Simulation summary

1. aqueous half-reaction [FeF4(H2O)2]⁻ + e⁻ ⇌ [FeF4(H2O)2]²⁻: r2SCAN-D4/SMD//B3LYP-D4 with 12 explicit outer waters (remark: the method's mean absolute error on like measurements is 0.30 V; a structure keeps a stray imaginary mode) standard reduction potential E° versus the standard hydrogen electrode -0.45 V
2. reduction half-cell [SnF3(H2O)3]⁺ + 2 e⁻ ⇌ [SnF3]⁻ + 3 H2O (aqueous): ωB97M-V/C-PCM//B3LYP-D4 with no outer waters and a literature proton hydration energy (remark: the same calculation in ωB97M-V/SMD missed its lab check) standard reduction potential E° versus the standard hydrogen electrode 0.75 V
3. aqueous half-reaction [Ce(HO2)2(H2O)5]²⁺ + e⁻ ⇌ [Ce(HO2)2(H2O)5]⁺, ligand, in any protonation state: peroxide: ωB97M-V/C-PCM//B3LYP-D4 with no outer waters and a literature proton hydration energy (remark: the same calculation in ωB97M-V/SMD missed its lab check) standard reduction potential E° versus the standard hydrogen electrode 1.57 V
4. aqueous half-reaction [WO2(OH)2(H2O)2] + H⁺ + e⁻ ⇌ [WO(OH)3(H2O)2]: ωB97M-V/C-PCM//B3LYP-D4 with no outer waters (remark: the same calculation in ωB97M-V/SMD missed its lab check) standard reduction potential E° versus the standard hydrogen electrode -0.51 V
5. aqueous half-reaction [NiF3(H2O)3] + e⁻ ⇌ [NiF3(H2O)3]⁻: PBE0-D3(BJ)/SMD//B3LYP-D4 with no outer waters and a literature proton hydration energy (remark: the same calculation in ωB97M-V/SMD missed its lab check; the method's mean absolute error on like measurements is 0.38 V) standard reduction potential E° versus the standard hydrogen electrode 1.77 V
6. the aqueous half-reaction [Pd(OH)3(H2O)3]⁺ + 2 e⁻ ⇌ [Pd(OH)3(H2O)]⁻ + 2 H2O: ωB97M-V/SMD//B3LYP-D4 with 12 explicit outer waters (remark: the method's mean absolute error on like measurements is 0.19 V) standard reduction potential E° versus the standard hydrogen electrode 1.24 V
7. aqueous half-reaction [RuF2(OH)3(H2O)]⁻ + H⁺ + e⁻ ⇌ [RuF2(OH)2(H2O)2]⁻: ωB97M-V/C-PCM//B3LYP-D4 with no outer waters (remark: the same calculation in ωB97M-V/SMD missed its lab check) standard reduction potential E° versus the standard hydrogen electrode 0.35 V
8. the aqueous half-reaction [Cu(OH)3(H2O)] + e⁻ ⇌ [Cu(OH)3(H2O)]⁻: r2SCAN-D4/SMD//B3LYP-D4 with no outer waters and a literature proton hydration energy (remark: the same calculation in ωB97M-V/SMD missed its lab check; the method's mean absolute error on like measurements is 0.26 V) standard reduction potential E° versus the standard hydrogen electrode 0.63 V
9. the aqueous half-reaction [Sn(OH)2(H2O)4]²⁺ + 2 H⁺ + 2 e⁻ ⇌ [Sn(H2O)5]²⁺ + H2O: PBE0-D3(BJ)/SMD//B3LYP-D4 with 12 explicit outer waters (remark: the method's mean absolute error on like measurements is 0.19 V) standard reduction potential E° versus the standard hydrogen electrode 0.29 V
10. aqueous half-reaction [Ru(HO2)(H2O)5]³⁺ + e⁻ ⇌ [Ru(HO2)(H2O)5]²⁺, ligand, in any protonation state: peroxide: r2SCAN-D4/SMD//B3LYP-D4 with no outer waters and a literature proton hydration energy (remark: the same calculation in ωB97M-V/SMD missed its lab check; the method's mean absolute error on like measurements is 0.26 V; a structure keeps a stray imaginary mode; a ligand is largely a radical, so the oxidation state is only formal) standard reduction potential E° versus the standard hydrogen electrode 1.63 V
11. the aqueous half-reaction [RuF2(OH)3(H2O)]⁻ + e⁻ ⇌ [RuF2(OH)3(H2O)]²⁻: r2SCAN-D4/SMD//B3LYP-D4 with 12 explicit outer waters (remark: the method's mean absolute error on like measurements is 0.30 V) standard reduction potential E° versus the standard hydrogen electrode -0.21 V
12. aqueous half-reaction [SeO2(OH)2] + 2 e⁻ ⇌ [SeO3]²⁻ + H2O: ωB97M-V/SMD//B3LYP-D4 with 12 explicit outer waters plus a DLPNO-CCSD(T) correction found without them (remark: the method's mean absolute error on like measurements is 0.09 V; a structure keeps a stray imaginary mode; a species often fell apart among outer waters) standard reduction potential E° versus the standard hydrogen electrode 0.79 V
13. aqueous half-reaction [CrF4(H2O)2]⁻ + e⁻ ⇌ [CrF4]²⁻ + 2 H2O: PBE0-D3(BJ)/SMD//B3LYP-D4 with no outer waters and a literature proton hydration energy (remark: the same calculation in ωB97M-V/SMD missed its lab check; the method's mean absolute error on like measurements is 0.38 V) standard reduction potential E° versus the standard hydrogen electrode -1.15 V
14. aqueous half-reaction [WO2(OH)(H2O)3]⁺ + e⁻ ⇌ [WO(OH)3(H2O)2]: r2SCAN-D4/SMD//B3LYP-D4 with no outer waters and a literature proton hydration energy (remark: the same calculation in ωB97M-V/SMD missed its lab check; the method's mean absolute error on like measurements is 0.26 V) standard reduction potential E° versus the standard hydrogen electrode -0.53 V
15. the aqueous half-reaction [AuCl2(H2O)2]⁺ + 2 e⁻ ⇌ [AuCl2]⁻ + 2 H2O: DLPNO-CCSD(T)/CBS//B3LYP-D4 plus ωB97M-V/SMD solvation with no outer waters and a literature proton hydration energy (remark: the same calculation in ωB97M-V/SMD missed its lab check; the method's mean absolute error on like measurements is 0.29 V) standard reduction potential E° versus the standard hydrogen electrode 1.70 V
16. formation of [VCl2(OH)(H2O)3]⁺ by H⁺-coupled single-electron reduction of [VOCl2(H2O)3]⁺ in water: ωB97M-V/C-PCM//B3LYP-D4 with no outer waters (remark: the same calculation in ωB97M-V/SMD missed its lab check) standard reduction potential E° versus the standard hydrogen electrode 1.29 V
17. aqueous half-reaction [RuO4]⁻ + H2O + H⁺ + e⁻ ⇌ [RuO3(OH)(H2O)]⁻: PBE0-D3(BJ)/SMD//B3LYP-D4 with 12 explicit outer waters (remark: the method's mean absolute error on like measurements is 0.19 V) standard reduction potential E° versus the standard hydrogen electrode 1.36 V
18. the aqueous half-reaction [SnF2(H2O)4]²⁺ + 2 e⁻ ⇌ [SnF2(H2O)] + 3 H2O: DLPNO-CCSD(T)/CBS//B3LYP-D4 plus ωB97M-V/SMD solvation with no outer waters and a literature proton hydration energy (remark: the same calculation in ωB97M-V/SMD missed its lab check; the method's mean absolute error on like measurements is 0.29 V) standard reduction potential E° versus the standard hydrogen electrode 0.78 V
19. the aqueous half-reaction [MoO3Cl2(H2O)]²⁻ + H⁺ + e⁻ ⇌ [MoO2Cl2(OH)]²⁻ + H2O: LC-ωPBE-D3(BJ)/SMD//B3LYP-D4 with no outer waters (remark: the same calculation in ωB97M-V/SMD missed its lab check; the method's mean absolute error on like measurements is 0.44 V) standard reduction potential E° versus the standard hydrogen electrode 0.36 V
20. the aqueous half-reaction [RuF2(H2O)4]²⁺ + e⁻ ⇌ [RuF2(H2O)4]⁺: PBE0-D3(BJ)/SMD//B3LYP-D4 with no outer waters and a literature proton hydration energy (remark: the same calculation in ωB97M-V/SMD missed its lab check; the method's mean absolute error on like measurements is 0.38 V) standard reduction potential E° versus the standard hydrogen electrode 1.53 V
21. aqueous half-reaction [Au(OH)(H2O)3]²⁺ + 2 e⁻ ⇌ [Au(OH)(H2O)] + 2 H2O: r2SCAN-D4/SMD//B3LYP-D4 with no outer waters and a literature proton hydration energy (remark: the same calculation in ωB97M-V/SMD missed its lab check; the method's mean absolute error on like measurements is 0.26 V) standard reduction potential E° versus the standard hydrogen electrode 1.47 V
22. aqueous half-reaction [Co(CH2N5)(H2O)5]²⁺ + e⁻ ⇌ [Co(CH2N5)(H2O)5]⁺, ligand, in any protonation state: 5-aminotetrazolate: r2SCAN-D4/SMD//B3LYP-D4 with no outer waters and a literature proton hydration energy (remark: the same calculation in ωB97M-V/SMD missed its lab check; the method's mean absolute error on like measurements is 0.26 V; a ligand is largely a radical, so the oxidation state is only formal) standard reduction potential E° versus the standard hydrogen electrode 1.32 V
23. 2H⁺/2e⁻ reduction of [PtCl3(OH)2(H2O)]⁻ to [PtCl3(H2O)]⁻ and 2 H2O in water: ωB97M-V/SMD//B3LYP-D4 with 12 explicit outer waters plus a DLPNO-CCSD(T) correction found without them (remark: the method's mean absolute error on like measurements is 0.09 V; a species may have a lower form) standard reduction potential E° versus the standard hydrogen electrode 1.15 V
24. aqueous half-reaction [Fe(NH3)(H2O)5]³⁺ + e⁻ ⇌ [Fe(NH3)(H2O)5]²⁺: ωB97M-V/C-PCM//B3LYP-D4 with no outer waters and a literature proton hydration energy (remark: the same calculation in ωB97M-V/SMD missed its lab check) standard reduction potential E° versus the standard hydrogen electrode 2.33 V
25. aqueous half-reaction [VO2Cl2]⁻ + H2O + H⁺ + e⁻ ⇌ [VOCl2(OH)(H2O)]⁻: ωB97M-V/C-PCM//B3LYP-D4 with no outer waters (remark: the same calculation in ωB97M-V/SMD missed its lab check) standard reduction potential E° versus the standard hydrogen electrode 0.89 V
26. aqueous half-reaction [CoF(H2O)5]²⁺ + e⁻ ⇌ [CoF(H2O)5]⁺: ωB97M-V/SMD//B3LYP-D4 with 12 explicit outer waters (remark: the method's mean absolute error on like measurements is 0.19 V) standard reduction potential E° versus the standard hydrogen electrode 1.79 V
27. aqueous half-reaction [Mn(OH)3(H2O)3] + H⁺ + e⁻ ⇌ [Mn(OH)2(H2O)4]: r2SCAN-D4/SMD//B3LYP-D4 with 12 explicit outer waters (remark: the method's mean absolute error on like measurements is 0.30 V) standard reduction potential E° versus the standard hydrogen electrode 0.27 V
28. aqueous half-reaction [MnF4(H2O)2]⁻ + e⁻ ⇌ [MnF4]²⁻ + 2 H2O: ωB97M-V/SMD//B3LYP-D4 with no outer waters and a literature proton hydration energy (remark: this method missed its lab check; the method's mean absolute error on like measurements is 0.49 V) standard reduction potential E° versus the standard hydrogen electrode 0.13 V
29. reduction half-cell [Au(OH)2(H2O)2]⁺ + 2 e⁻ ⇌ [Au(OH)2]⁻ + 2 H2O (aqueous): ωB97M-V/C-PCM//B3LYP-D4 with no outer waters and a literature proton hydration energy (remark: the same calculation in ωB97M-V/SMD missed its lab check) standard reduction potential E° versus the standard hydrogen electrode 1.37 V
30. aqueous half-reaction [Mn(NH3)(H2O)5]³⁺ + e⁻ ⇌ [Mn(NH3)(H2O)5]²⁺: r2SCAN-D4/SMD//B3LYP-D4 with 12 explicit outer waters (remark: the method's mean absolute error on like measurements is 0.30 V) standard reduction potential E° versus the standard hydrogen electrode 0.80 V
31. aqueous half-reaction [Co(NO3)(H2O)5]²⁺ + e⁻ ⇌ [Co(NO3)(H2O)5]⁺, ligand, in any protonation state: nitrate: ωB97M-V/SMD//B3LYP-D4 with 12 explicit outer waters (remark: the method's mean absolute error on like measurements is 0.19 V) standard reduction potential E° versus the standard hydrogen electrode 1.82 V
32. aqueous half-reaction [MoO(OH)3(H2O)] + H2O + H⁺ + e⁻ ⇌ [Mo(OH)4(H2O)2]: LC-ωPBE-D3(BJ)/SMD//B3LYP-D4 with no outer waters (remark: the same calculation in ωB97M-V/SMD missed its lab check; the method's mean absolute error on like measurements is 0.44 V) standard reduction potential E° versus the standard hydrogen electrode -0.38 V